First-principles data

At the PBEsol level, the W2N (fcc metal with ordered N in half of its octahedral holes)(001) / hcp Ru(0001) junction (listed from the bottom up, matched at 5:15 surface cells, strained by up to 1.8%, each crystal's close-packed rows turned from the last one's by 4°) (remark: the same calculation in r2SCAN missed its lab check; an idealized interface) shows a work of adhesion (W$_{adh}$) between the lower W$_{2}$N slab and the upper ruthenium slab of 4.29 J m⁻².
According to r2SCAN+rVV10, the B20 CoSi(001) / one sheet of graphene / B20 CoSi(001) junction (listed from the bottom up, matched at 4:15:4 surface cells, strained by up to 1.5%, each crystal's close-packed rows turned from the last one's by 7° then 7°, taking the sheet's zigzag rows) (remark: the same calculation in r2SCAN missed its lab check; an idealized interface; it has moments that may be an artifact; a lower structure may exist) has a work of adhesion (between the lower CoSi and the graphene) of 0.46 J/m².